hexagonal TaB₂ (tantalum diboride) in #191, one O atom captured by the Ta monovacancy, O next to 2 B, including the vacancy's formation, O taken from H2O with release of H2, removed Ta referred to the pure element; r²SCAN (remark: not checked against measurements; the real crystal is probably full of vacancies, unlike this ideal one); solution energy (without zero-point energy): 3.12 eV; solution energy (with zero-point energy): 2.94 eV
cubic HfC (hafnium carbide) in #225, Ca atom occupying a Hf lattice site (Ca_Hf); RPBE on r2SCAN geometries (remark: not checked against measurements); solution energy (against bulk Ca and bulk Hf): 4.43 eV
orthorhombic IrSi (iridium monosilicide) in #62, interstitial P atom (Pᵢ), most stable site, P taken from P2 gas; PBEsol on rescaled r2SCAN geometries (remark: not checked against measurements; the lowest interstitial has a host atom off its site, which may take a high barrier to reach; in the undisturbed crystal it would dissolve less, bind to vacancies more strongly and perhaps move faster); solution energy (without zero-point energy): 0.95 eV; solution energy (with zero-point energy from r2SCAN): 0.99 eV
an extra Mg atom in amorphous Si4O5N2, charge +1, Fermi level at mid-gap, mean over cells' lowest sites; r²SCAN (remark: not checked against measurements; a learned potential made the glass); solution energy (against bulk Mg): 0.13 eV; solution energy (against a free Mg atom): -1.57 eV
cubic Al (aluminum) in #225, substitutional Os (Os_Al); optB86b-vdW on r2SCAN geometries (remark: not checked against measurements); solution energy (against bulk Os): -1.01 eV
RuSi in Pm-3m, Rh on Si's site, rich limits set by the pure elements or spontaneous vacancies, ignoring other compounds; r²SCAN (remark: not checked against measurements); solution energy (Ru-rich, Rh from bulk Rh): 1.70 eV; solution energy (Si-rich, Rh from bulk Rh): 1.97 eV
hexagonal NbB₂ (niobium diboride) in #191, Sn atom occupying a B lattice site (Sn_B); RPBE on r2SCAN geometries (remark: not checked against measurements); solution energy (against bulk Sn and bulk B): 8.35 eV
cubic AlSc in #221, Ni atom occupying an Al lattice site (Ni_Al), rich limits set by the pure elements or spontaneous vacancies, ignoring other compounds; optB86b-vdW on r2SCAN geometries (remark: not checked against measurements); solution energy (Sc-rich, Ni from bulk Ni): -0.71 eV; solution energy (Al-rich, Ni from bulk Ni): 0.24 eV
Ta4N3 in I4/mmm, Re on Ta's site, vacancy-ordered rock-salt structure, the lowest of the inequivalent sites; PBEsol on r2SCAN geometries (remark: not checked against measurements); solution energy (against bulk Re and bulk Ta): 2.20 eV
trigonal Al₃Ni₂ in #164, Rh atom occupying a Ni lattice site (Rh_Ni); PBEsol on r2SCAN geometries (remark: not checked against measurements); solution energy (against bulk Rh and bulk Ni): -0.41 eV
AuAl2 in Fm-3m, S trapped at a vacancy of Au, S next to 8 Al, including the vacancy's formation, S taken from S2 gas, removed Au referred to the pure element; RPBE on rescaled r2SCAN geometries (remark: not checked against measurements); solution energy (without zero-point energy): 1.24 eV; solution energy (with zero-point energy from r2SCAN): 1.24 eV
NbAl3 in I4/mmm, Ti on Nb's site; RPBE on r2SCAN geometries (remark: not checked against measurements); solution energy (against bulk Ti and bulk Nb): 0.17 eV
hexagonal NbSi₂ (niobium disilicide) in #180, Ag atom occupying a Nb lattice site (Ag_Nb), rich limits set by the pure elements or spontaneous vacancies, ignoring other compounds; r²SCAN (remark: not checked against measurements); solution energy (Nb-rich, Ag from bulk Ag): 4.10 eV; solution energy (Si-rich, Ag from bulk Ag): 2.49 eV
hexagonal Pd₂Si (palladium silicide) in #189, Ca atom occupying a Si lattice site (Ca_Si), the lowest of the inequivalent sites; optB86b-vdW on r2SCAN geometries (remark: not checked against measurements); solution energy (against bulk Ca and bulk Si): 0.83 eV
Ru in P63/mmc, Rh on Ru's site; PBEsol on r2SCAN geometries (remark: not checked against measurements); solution energy (against bulk Rh): -0.02 eV
cubic TiC (titanium carbide) in #225, Rh atom occupying a Ti lattice site (Rh_Ti); r²SCAN (remark: not checked against measurements); solution energy (against bulk Rh and bulk Ti): 3.86 eV
cubic Ag (silver) in #225, C bound to a monovacancy, C next to 6 Ag, including the vacancy's formation, C taken from CH4 with release of H2; RPBE on rescaled r2SCAN geometries (remark: not checked against measurements; a site further from the vacancy may bind it more); solution energy (without zero-point energy): 5.99 eV; solution energy (with zero-point energy from r2SCAN): 5.42 eV
Ti2AlN in P63/mmc, Fe on N's site; RPBE on r2SCAN geometries (remark: not checked against measurements); solution energy (against bulk Fe and N2): 6.66 eV
tetragonal IrO₂ (iridium oxide) in #136, La atom occupying an Ir lattice site (La_Ir), rich limits set by the pure elements or spontaneous vacancies, ignoring other compounds; optB86b-vdW on r2SCAN geometries (remark: not checked against measurements); solution energy (Ir-rich, La from bulk La): -3.91 eV; solution energy (O-rich, La from bulk La): -6.75 eV
Ta2C in P-3m1, interstitial Ti; RPBE on r2SCAN geometries (remark: not checked against measurements; a lower, disordered structure isn't counted); solution energy (against bulk Ti): 6.75 eV
orthorhombic TiSi (titanium monosilicide) in #62, interstitial Br atom (Brᵢ), most stable site, Br taken from Br2 gas; PBEsol on rescaled r2SCAN geometries (remark: not checked against measurements; the lowest interstitial has a host atom off its site, which may take a high barrier to reach; in the undisturbed crystal it would dissolve less, bind to vacancies more strongly and perhaps move faster; the small cell strains the interstitial, raising its energy); solution energy (without zero-point energy): 5.97 eV; solution energy (with zero-point energy from r2SCAN): 6.00 eV
Ta5N6 in P63/mcm, C trapped at a vacancy of N, C next to 5 Ta and 1 N, including the vacancy's formation, C taken from CH4 with release of H2, removed N referred to the pure element; r²SCAN (remark: not checked against measurements; the real crystal is probably full of vacancies, unlike this ideal one); solution energy (without zero-point energy): 2.37 eV; solution energy (with zero-point energy): 1.83 eV
hexagonal MoP (molybdenum phosphide) in #187, interstitial Au atom (Auᵢ); PBEsol on r2SCAN geometries (remark: not checked against measurements; it pushes an atom of P off its site); solution energy (against bulk Au): 7.11 eV
Au_i in a-SiN:H ([H] = 20 at.%), charge 0, mean over cells' lowest sites; PBEsol on r2SCAN geometries (remark: not checked against measurements; the glass is a bond-switching model; the guest binds to a flaw of the glass in some cells); solution energy (against bulk Au): 2.03 eV; solution energy (against a free Au atom): -1.70 eV
trigonal Ta₂N (ditantalum nitride) in #162, interstitial In atom (Inᵢ); optB86b-vdW on r2SCAN geometries (remark: not checked against measurements); solution energy (against bulk In): 8.94 eV
a-TiSi₂O₆, one CO2 molecule, at one cell's lowest site, centred 2.92 Å from the nearest atom of the undisturbed glass, closest contact O to O 2.80 Å; rev-vdW-DF2 on r2SCAN+rVV10 geometries (remark: not checked against measurements; a learned potential made the glass; for the intact gas, which may also react with the glass); solution energy (from the free gas, negative if bound): -0.33 eV
Pt atom inserted into amorphous Si₂N₂O, charge +1, Fermi level at mid-gap, mean over cells' lowest sites; r2SCAN+rVV10 on r2SCAN geometries (remark: not checked against measurements; a learned potential made the glass; the guest binds to a flaw of the glass in some cells); solution energy (against bulk Pt): 2.94 eV; solution energy (against a free Pt atom): -3.17 eV
an extra Y atom in hydrogenated amorphous silicon, with 10% H, charge +2, Fermi level at mid-gap, mean over cells' lowest sites; HSE06 on r2SCAN geometries (remark: not checked against measurements; a learned potential made the glass; charge or spin leaves the guest in some cells; the glass settled further in some cells); solution energy (against a free Y atom): -4.86 eV
tetragonal TiAl (titanium aluminide) in #123, interstitial Br atom (Brᵢ), most stable site, Br next to 2 Al and 4 Ti, host Al displaced off the lattice sites, Br taken from Br2 gas; PBEsol on rescaled r2SCAN geometries (remark: not checked against measurements; run without spin, though r2SCAN would give the crystal moments); solution energy (without zero-point energy): 3.22 eV; solution energy (with zero-point energy from r2SCAN): 3.26 eV
Hf atom inserted into amorphous Ta₄N, relaxed from the largest voids, mean over sites; PBEsol on r2SCAN geometries (remark: not checked against measurements; a learned potential made the glass); solution energy (against bulk Hf): -0.02 eV
an extra Rh atom in amorphous SiOₓ with x = 1.75, charge +3, Fermi level at mid-gap, mean over cells' lowest sites; DD-PBE0 on r2SCAN geometries (remark: not checked against measurements; the glass is a bond-switching model; charge or spin leaves the guest in some cells; an electronic state is unsure); solution energy (against a free Rh atom): 4.57 eV
an extra Ta atom in amorphous Si3N4, charge +3, Fermi level at mid-gap, mean over cells' lowest sites; r²SCAN (remark: not checked against measurements; a learned potential made the glass; the guest binds to a flaw of the glass in some cells); solution energy (against bulk Ta): 3.23 eV; solution energy (against a free Ta atom): -4.68 eV